Computed values

NaTi2PbO6 (space group C2/c, monoclinic) was studied in MACE-MPA-0 (machine-learned potential), where its min. optical phonon freq. at Γ (imag. as negative) equals -190.2 cm^-1.